DFT results

r²SCAN with half a core hole predicts that an O atom (neighbours Zn at 1.97 Å (which has 4 O), Zn at 1.98 Å (4 O), In at 2.09 Å (5 O), Zn at 2.27 Å (4 O); 2.37 Å from the defect) at an O vacancy (charge 0; the missing O was bonded to 1 In and 3 Zn; nearest metals Zn at 1.7 Å, Zn at 1.9 Å, In at 2.0 Å, Zn at 2.5 Å and Ga at 3.5 Å) in amorphous InGaZnO4 (1 eV broadening, energy scale calibrated to ZnO's measured peak) (remark: such values missed their lab check; a learned potential made the glass; it may ionize in a larger cell) has an onset of the O K-edge absorption (where the cross-section reaches 0.25 Mb) of 531.38 eV, a centroid of the O K-edge absorption (over 528 to 548 eV) of 538.32 eV, a peak energy of the O K-edge absorption (1st of 5 peaks) of 533.4 eV, a peak energy of the O K-edge absorption (2nd of 5 peaks) of 534.7 eV, a peak energy of the O K-edge absorption (3rd of 5 peaks) of 536.6 eV and a peak energy of the O K-edge absorption (4th of 5 peaks) of 538.5 eV.